Li6AgPb8Cl24 (space group C2), (100) surface
functional: r²SCAN
ionization energy: 6.7 eV

tetragonal LiTlCa2O4 (space group #139)
functional: r²SCAN+rVV10
volume: 13 Å³ per atom

pyrochlore Nd2Ir2O7
functional: GGA-PBEsol
volume: 13 Å³ per atom

NaSr4SnSe2S2 (space group P2/c)
functional: r²SCAN
shear modulus: 26 GPa
Young's modulus: 64 GPa

rhombohedral MgTiO2 (space group #166)
functional: HSE06
calculated least direct gap: 1.70 eV
density: 4.44 g/cm³
energy above competing phases: 131 meV/atom

rhombohedral GaSn2TaO6 (space group #146)
functional: r²SCAN
electronic permittivity by r2SCAN: 4.39

tetragonal Sm2ScSi2 (space group #127), nitrogen interstitial (N_i)
functional: r²SCAN
remark: 4f moments left out
binding energy of one added N atom: 3.77 eV
volume that one added N atom takes up: 1.4 Å³
change of the cell's net moment with one N atom added: -0.68 μB

(213) triclinic NaCrF6 surface (space group #2)
functional: r²SCAN+U+rVV10
surface energy: 0.3 J/m²

cubic Cd2Ir2O7 (space group #227), neutral oxygen monovacancy (VO), μ_O at the O-rich limit
functional: r²SCAN
formation energy: 1.6 eV

hexagonal LiCo6Ge6 (space group #191)
functional: r²SCAN
calculated band gap: 0.0 eV

(103) tetragonal FeCo2Pd3 surface (space group #123)
functional: r²SCAN
work function: 4.8 eV

MgSO4 (space group I41/amd), (100) surface
functional: r²SCAN
surface energy: 0.4 J/m²